C (R-3m), sheet, 2 layers / rVV10 / lowest optical phonon at the zone centre (negative if imaginary) -36.14 cm⁻¹
Al1 C1 In1 Te1 (#160) / PET-MAD-S 1.6 (machine-learned potential) / lowest optical phonon at the zone centre (negative if imaginary) 76.62 cm⁻¹